DFT results

crystal & method & remark & ΔG of adsorption at 200 °C and a pressure of 10 Pa, harmonic adsorbate model [eV] & ΔG of adsorption at 300 °C and a pressure of 10 Pa, harmonic adsorbate model [eV] & ΔG of adsorption at 400 °C and a pressure of 10 Pa, harmonic adsorbate model [eV] \\
\hline
CH$_3$ adsorbed on the Mo(110) surface & RPBE//rev-vdW-DF2 & the same calculation in rev-vdW-DF2 missed its lab check on binding energies & -0.81 & -0.56 & -0.31 \\
CH$_3$CH$_2$CH$_2$CH$_3$ adsorbed on the Ru(10$\bar{1}$1) surface & optB88-vdW//rev-vdW-DF2 & the same calculation in rev-vdW-DF2 missed its lab check on binding energies & 0.47 & 0.70 & 0.93 \\